Computed values

- In2O3, He migration by the interstitial mechanism, bixbyite, charge 0: RPA+ on r2SCAN's orbitals (remark: this method missed its lab check) activation energy for 3D migration 0.97 eV